DFT results

HSE06 on r2SCAN geometries gives an O atom (bonded to 1 In and 2 Ga at 1.83 to 2.20 Å) in low-density a-InGaZnO₄ (ρ = 5.24 g/cm³) (defect-free, quenched sample 3) (remark: such values missed their lab check; a learned potential made the glass) a ¹⁷O quadrupole coupling C_Q (eQV_zz/h) of 6.62 MHz. ωB97X-D3(BJ) predicts that the oxidative addition reaction RhCl(CO) + SiH₂Cl₂ → Rh(SiH₂Cl)Cl₂(CO) in the gas phase has an internuclear distance R(Si-Cl) of the ruptured bond in the reaction product of 3.24 Å, a Mayer's bond order for the ruptured silicon-chlorine bond in the reaction product of 0.00, a length of the newly formed Rh–Si bond in the product of 2.25 Å, a Rh–Si Mayer bond order in the product (new bond) of 0.96, a length of the newly formed Rh–Cl bond in the product of 2.27 Å and a Rh–Cl Mayer bond order in the product (new bond) of 0.99. RPBE//r2SCAN+rVV10 gives the reaction 1/2 O2(g) → O(surface) on O adsorbed on clean Cu(100), coverage 11.8 nm⁻² (1.01 nm² cell) (remark: r2SCAN+rVV10 missed its lab check; a rebuilt layer, which a real surface needn't reach) a mean energy change of the reaction on going from zero to this coverage of -1.05 eV and an average reaction energy from 7.9 per nm² to this coverage of -0.53 eV. HSE06 ΔSCF on r2SCAN+rVV10 geometries predicts that a C atom (bonded to 3 H and C; one of 3 alike) of intact adsorbed GaEt3 on β-Si3N4(0001) with 6.0 NH2 and 6.0 NH per nm² (coverage 0.67 per nm²) (remark: its lab check passed, but had no case like this) has a binding energy E_b of the carbon 1s level with respect to the vacuum level of the surface without adsorbates (calibrated to one measured line) of 288.44 eV. rev-vdW-DF2 gives a hexagonal MoSi₂(101̄1) slab with a layer of Mo adatoms on its Si-terminated surface (1.07 nm² cell) (remark: the surface itself rearranges; lies above a mixture of thinner and denser layers in rev-vdW-DF2) a work function Φ at 3.7 nm⁻² of 4.37 eV, a mean atoms-in-molecules (Bader) net charge per adsorbate at 3.7 per square nanometre of 0.21 e, a work function Φ at 5.6 nm⁻² of 4.35 eV and a mean atoms-in-molecules (Bader) net charge per adsorbate at 5.6 per square nanometre of 0.14 e. r2SCAN ΔSCF gives a metal with a share of the trapped electrons at interstitial H (charge -1; with two electrons trapped on metals) in non-crystalline In₂O₃ (remark: not checked against measurements; a learned potential made the glass; without the cell's charged background, about 0.2 eV higher per unit of positive charge; most sites may ionize in a larger cell; some sites aren't minima in HSE06; most sites include a lasting rearrangement of the glass; most sites are probably less stable than at charge +1) a ΔE_B(In 3d) relative to the In average in the defect-free film (mean of 29 sites where the atom is In) of -0.31 eV, a minimum In 3d core-level binding-energy shift over 29 In sites (relative to the In mean in the defect-free film) of -0.74 eV, a maximum ΔE_B(In 3d) over 29 In-occupied sites, referenced to the mean for In in the defect-free film of 0.07 eV, an average In 3d binding energy shift of the 4 In atoms coordinated by 3 O, with respect to the In average in the defect-free film of -0.36 eV, an average In 3d binding energy shift of the 20 In atoms coordinated by 4 O, with respect to the In average in the defect-free film of -0.29 eV and an average In 3d binding energy shift of the 5 In atoms coordinated by 5 O, with respect to the In average in the defect-free film of -0.35 eV. ωB97M-V/SMD//B3LYP-D4 with 12 explicit outer waters predicts that the aqueous half-reaction [RuO2F2(H2O)2] + 2 H⁺ + 2 e⁻ ⇌ [RuF2(OH)2(H2O)2] (remark: the method's mean absolute error on like measurements is 0.19 V) has an E⁰ vs. standard hydrogen electrode of 1.57 V. r2SCAN+rVV10 gives AlN:Ca,Ti (12.5 and 12.5 cat%, respectively), layered hexagonal structure with the layers fixed flat (stress-free, one quasi-random Al36Ca6Ti6N48 cell) an effective CN of N of 4.3 and an average bond length l_av of N of 1.977 Å.